First-principles data

## LaTa2Ir2 (space group I4/mmm), Co substituting for Ir, 1 in 10
DFT-PBEsol results
N(E) within ~0.4 eV of EF: 0.631 states/eV per atom

## inverse Heusler Mn2CoSb, (1 1 0) surface plane, d_slab = 8.3 Å
DFT-PBEsol results
remark: doubtful
net spin moment: 1.0 μB per atom

## SnSi3 (space group P-4m2), neutral Si vacancy (site 3 of 5), 24-atom cell
DFT-PBEsol results
remark: doubtful
total spin moment ms of the cell: 0.184 Bohr magnetons
maximum spin magnetic moment on a single atom: 0.022 Bohr magnetons

## Ac1 O6 Os1 Rb2 (space group Fm-3m), (1 1 0) surface plane, d_slab = 6.1 Å
DFT-r2SCAN results
N(E) within ~0.2 eV of EF: 0.469 states/eV per atom

## Ga1 K1 Po2 (space group I4/mcm)
DFT-PBEsol results
bulk modulus B: 19 GPa

## TiMnCu4In2 (space group P4/mmm)
PBEsol+DMFT results
largest long-lived d-shell local moment in the paramagnetic state: 3.567 Bohr magnetons
maximum equal-time d-shell moment: 3.690 Bohr magnetons

## bct Sn (space group I4/mmm), (0 0 1) surface plane, d_slab = 11.8 Å
DFT-PBEsol results
WF: 4.2 eV
lab value: Sn (β (white tin), I41/amd): work function = 4.3 eV (photoelectric)

## Hf2 Ni1 Zr1 (space group P4/mmm), (1 1 0) surface plane, d_slab = 8.9 Å
mBEEF results
WF: 3.7 eV